Computed values

At the DFT (r2SCAN) level, 6H-perovskite Ba3LaRu2O9 shows a conduction-band effective mass parallel to the ab plane of 2.5 mₑ and an electron effective mass along the c axis of 1.8 mₑ.